rev-vdW-DF2//r2SCAN+rVV10 predicts that the reaction O-H* + Mo(PhEt)2 → O-Mo(PhEt)(PhEt·H)* (Mo(PhEt)2 = bis(ethylbenzene)molybdenum) on a-HfO₂ (6.7 OH/nm²) (in-plane cell area 1.19 nm²) (remark: r2SCAN+rVV10 missed its lab check on barriers; a lower path may exist; crowded by its periodic images; one patch of a glass that a learned potential made) has a surface reaction barrier starting from the adsorbed state of 1.59 eV and a transition-state energy relative to the separated reactants of 0.43 eV.
r2SCAN+rVV10 gives the reaction Ru(dmpd)* + H2 → RuH(dmpd)* + H* (with that H on an atom that held the fragment) on β-Si3N4(0001) with 6.0 OH and 6.0 NH per nm², carrying the product of O-H* + Ru(dmpd)2 → O-Ru(dmpd)* + Hdmpd (1.50 nm² cell) (remark: not checked against measurements; the precursor's own reaction is doubtful; the slab has a lower form) a surface reaction barrier starting from the adsorbed state of 0.78 eV, a transition-state energy relative to the separated reactants of 0.48 eV and a ΔE, separated reactants → adsorbed products of 0.02 eV.